Simulation summary

At the r²SCAN level, RbSc2SnO2 in P-3m1 shows a rigidity modulus of 52 GPa and an E-modulus of 131 GPa. According to r²SCAN+rVV10, a (100)-oriented surface of Al<sub>16</sub>Zn<sub>8</sub>Li<sub>16</sub>Se<sub>37</sub>S<sub>2</sub> in P1, No. 1 has a surface energy of 0.68 J/m2. At the derived from a search for surface states (r²SCAN) level, Si<sub>2</sub>N<sub>2</sub>Te in Cmc2<sub>1</sub>, No. 36 shows a surface band gap as a percentage of the bulk gap at the semi-local level of 84 %. According to r²SCANh, Sn<sub>4</sub>In<sub>7</sub>Zn<sub>4</sub>MoSb<sub>15</sub>Br in P1, No. 1 has a net spin moment of 0.09 μ_B/atom.